First-principles data

AlGaB2N4 [R3m, no. 160], at 6 GPa by PET-OMAD-S (machine-learned potential) => isotropic average of the lattice thermal conductivity tensor at 300 K 51.80 W/m-K, lattice thermal conductivity perpendicular to the c axis at 300 K 65.70 W/m-K, orientation-averaged phonon thermal conductivity at 300 K for isotopically pure material 54.66 W/m-K
Bi3AuCu2Sr6 [Immm, no. 71] by PET-MAD-S 1.6 (machine-learned potential) => lowest zone-center optical phonon frequency (negative if imaginary) 25.02 1/cm